Computed values

According to RPBE, the Pt5CoFe2(041) surface (Pbam) has an Ead of O using RPBE of 0.41 eV, a ΔE_CO* (RPBE) of -1.30 eV and a difference in adsorption energy (O minus CO) calculated with the RPBE functional of 1.70 eV.
According to r²SCAN, Ni5Mn3 (Cmmm) has a total magnetic moment per atom of 0.74 Bohr magnetons per atom.
At the an optimally tuned hybrid (PBE-based) level, CdBeSi2As4 (I-4) shows a short-range HFX fraction αSR (tuned) of 25.9 % and a ⟨r²⟩ − ⟨r⟩² of the Wannier function used for tuning of 3.18 Å².
According to HSE, InBi3O6 (Cmc21) has a calculated Eg of 3.17 eV.
According to HSE, Zn3Ni36RhO40 (P-1) has an E_f of -1.44 eV atom⁻¹.
According to r²SCAN, a neutral O vacancy defect in BiCsO2 (C2/c) (μ_O at the O-rich limit) has a formation energy E_f of 3.28 eV.
At the r²SCAN level, In2Co21B6 (Fm-3m) shows a ρ of 8.70 g cm⁻³, a decomposition energy (negative if stable) of 60 meV/atom, a cohesive energy per atom of 4.93 eV atom⁻¹ and a DOS(EF) of 0.85 per eV per atom.
According to r²SCAN, the Al5AgSc(001) surface (P4/mmm) has a surface energy per unit area of 1.12 J m⁻².
According to r²SCAN, Ti3Nb3Sn2 (R32) has a total magnetic moment per atom of 0.21 Bohr magnetons per atom.
According to r²SCAN, the Rh3La4(110) surface (I-43d) has a H adsorption energy (r2SCAN) of -0.793 eV, a r2SCAN-calculated adsorption energy E_ads for CO of -2.17 eV and a r2SCAN adsorption energy of H relative to that of CO of 1.38 eV.
According to r²SCAN, V2Gd3N6 (I4/mmm) (remark: the magnetic order is undecided) has a total magnetic moment per atom of 0.00 Bohr magnetons per atom.
At the a hydrogen-like model (on r2SCAN's band mass) level, interstitial Al in zinc-blende GaN (F-43m) (remark: a hydrogen-like estimate) shows a donor CTL below the CB minimum of 0.03 eV and an energy separation between the deepest defect level and the nearest band edge of 0.22 eV.
According to an optimally tuned hybrid (PBE-based, with a spin-orbit correction), wurtzite magnesium selenide has a calculated direct–fundamental bandgap difference (optimally tuned hybrid functional) of 0.00 eV.
At the the study of doping limits (r2SCAN+rVV10, against HSE06's band edges) level, Cs2MgSnTe4 (I-42m) shows an n-type pinning energy below the CBM of 0.11 eV.
At the r²SCAN level, Np3CeO8 (Cmmm) shows a ρ of 10.16 g cm⁻³, a decomposition energy (negative if stable) of 0 meV/atom and a cohesive energy per atom of 7.02 eV atom⁻¹.
According to the study of doping limits (r2SCAN+rVV10, against HSE06's band edges), La2Ba2Se5 (Cmce) has an n-type pinning energy below the CBM of -0.44 eV, a p-type Fermi-level pinning energy above the valence-band maximum of 0.69 eV and a larger of the n-type and p-type doping limits of 0.69 eV.
According to r²SCAN, Pb2Ca2TlTe5 (I4/mmm) has an average volume per atom of 33.8 Å³/atom.
According to GGA-PBEsol, tetragonal pentatungsten trisilicide has an average volume per atom of 14.2 Å³/atom.
At the r²SCAN level, the Hg27S26Br(311) surface (F-43m) shows a surface energy per unit area of 0.33 J m⁻².
At the r2SCAN+rVV10 level, Hg2MgSe3 (Imm2) shows a ρ of 6.56 g cm⁻³, a decomposition energy (negative if stable) of 34 meV/atom and a cohesive energy per atom of 2.51 eV atom⁻¹.
According to r²SCAN, the CaSbF5(001) surface (Cc) (remark: perhaps lowered by a distortion) has a surface energy per unit area of 0.33 J m⁻².
According to r2SCAN+U, Nb8Co7BiSr16O48 (P-1) has a total magnetic moment per atom of 0.03 Bohr magnetons per atom.
According to r2SCAN+D4, the MoPtNbS7(20-3) surface (C2/m) has a vacuum work function of 5.23 eV.
According to the study of doping limits (r2SCAN, against HSE06's band edges), GaZnAgTe3 (Cm) has an n-type pinning energy below the CBM of 0.33 eV, a p-type Fermi-level pinning energy above the valence-band maximum of -0.21 eV and a minimum of the electron and hole doping limits of -0.21 eV.